First-principles data

| crystal | space group | method | formation energy [eV/atom] |
|---|---|---|---|
| orthorhombic PbGeO4 | #65 | PBE | -1.13 |